formula; case; functional; remark; valence band edge Ev relative to the vacuum above the top surface [eV]; E_CBM − E_vac (top side) [eV]
AbC BaC-stacked ZrSSe on ZrS₂, with ZrSSe ordered S-Zr-Se from the bottom; sites lettered from the bottom, anions in capitals, strained to a common lattice; DFT-LDA; not checked against measurements; -5.886; -5.612